Calculated properties

Mg3NiCl8 (R-3m) / r2SCAN+U+rVV10 / CBM effective mass 5.00 mₑ
MgCr3O9 (magnesium chromium oxide) (Cc) / r2SCAN+U / CBM effective mass 8.70 mₑ
NaLi3FeH6 (sodium lithium iron hydride) (R-3m) / DFT (r2SCAN) / CBM effective mass 1.00 mₑ
TiO(SO4)·H2O (P212121) / DFT (r2SCAN) / CBM effective mass 2.60 mₑ
C10H21NO7Zn (P-1) / r2SCAN+rVV10 / CBM effective mass 11.00 mₑ
AlSnO(BO3) (Pnma) / DFT (r2SCAN) / CBM effective mass 1.60 mₑ
Cs2NpBr8 (cesium neptunium bromide) (C2/m) / r2SCAN+rVV10 / CBM effective mass 7.50 mₑ
RbCd2Cl5 (Cmcm) / r2SCAN+rVV10 / CBM effective mass 0.47 mₑ
La3YTi4O14 (lanthanum yttrium titanium oxide) (R-3m) / DFT (r2SCAN) / CBM effective mass 1.30 mₑ
SrGaAlTe4 (strontium gallium aluminum telluride) (P4/nbm) / r2SCAN+rVV10 / CBM effective mass 0.27 mₑ
MgOsF6 (magnesium osmium fluoride) (R-3) / DFT (r2SCAN) / CBM effective mass 21.00 mₑ
Ba3CdPtO6 (barium cadmium platinum oxide) (R-3c) / DFT (r2SCAN) / CBM effective mass 3.10 mₑ